Calculated properties

- V2CP (space group P63/mmc, #194), using the Nb2CP cell parameters: r2SCAN calculated band gap 0.0 eV
- AlGa2InO6 (space group Cm, #8), +1% [001] uniaxial strain: PBE calculated band gap 2.0 eV